DFT results

1. GdTiSiO5 (Pbam, no. 55): r2SCAN+U (remark: the magnetic order is undecided) magnetic moment 0.75 μB/atom
2. Sb3Se2 (R-3m, no. 166): r2SCAN+rVV10 magnetic moment 0.00 μB/atom
3. Cs3TlCl4 (P4/mmm): r2SCAN+rVV10 magnetic moment 0.00 μB/atom
4. Rb4Fe16GeAsTe14 (Cm): r²SCAN (remark: the magnetic order is undecided) magnetic moment 0.03 μB/atom
5. ordered In1.875Ga0.125O3 (R-3, no. 148): r²SCAN magnetic moment 0.00 μB/atom
6. Y7CdGa16 (Amm2): r²SCAN magnetic moment 0.00 μB/atom
7. Ac2CoO4 (I4/mmm, no. 139): r²SCAN magnetic moment 0.00 μB/atom
8. Ga23SbB8N32 (P1): HSE magnetic moment 0.00 μB/atom